Calculated properties

r2SCAN + T-matrix and Boltzmann transport run on 2H-aluminum nitride, B interstitial defect, defect charge +3, concentration 1e20 cm⁻³, carrier-phonon scattering not included (remark: this method missed its lab check on dopants that give free carriers; the defect's scattering is probably a little low) finished: mean phonon-defect scattering rate (2 THz) = 0.69 ns⁻¹, mean phonon-defect scattering rate (3 THz) = 4.7 ns⁻¹, mean phonon-defect scattering rate (4 THz) = 25 ns⁻¹, mean phonon-defect scattering rate (6 THz) = 200 ns⁻¹, mean phonon-defect scattering rate (8 THz) = 190 ns⁻¹, mean phonon-defect scattering rate (12 THz) = 210 ns⁻¹
r2SCAN + T-matrix and Boltzmann transport run on alpha-alumina, H interstitial defect, defect charge -1, concentration 1e20 cm⁻³, carrier-phonon scattering not included (remark: this method missed its lab check on dopants that give free carriers; the defect's scattering is probably a little low) finished: mean phonon-defect scattering rate (2 THz) = 0.72 ns⁻¹, mean phonon-defect scattering rate (3 THz) = 3.8 ns⁻¹, mean phonon-defect scattering rate (4 THz) = 12 ns⁻¹, mean phonon-defect scattering rate (6 THz) = 110 ns⁻¹, mean phonon-defect scattering rate (8 THz) = 120 ns⁻¹, mean phonon-defect scattering rate (12 THz) = 140 ns⁻¹